Calculated properties

## rhombohedral S3SbSi (space group R-3)
HSEsol results
onset of strong absorption (10 per μm): 2.226 eV
reflectance at 589 nm: 36.26 %
extinction coefficient at 589 nm: 0.367
refractive index at 193 nm: 1.687
extinction coefficient at 193 nm: 1.540

## MgGa2SnN4 (space group Pmm2)
r²SCAN results
onset of strong absorption (10 per μm): 2.993 eV
reflectance at 589 nm: 19.32 %
refractive index at 589 nm: 2.539
extinction coefficient at 589 nm: 0.252
refractive index at 193 nm: 2.518
extinction coefficient at 193 nm: 1.199